When CHC on Ir(111) with 7.8 preadsorbed O atoms per nm² (surface cell area 1.03 nm²) is calculated with rev-vdW-DF2, the shortest bond from adsorbate C to surface Ir is 1.90 Å, the C-C bond length within the adsorbate is 1.34 Å and the C-H bond length within the adsorbate is 1.09 Å.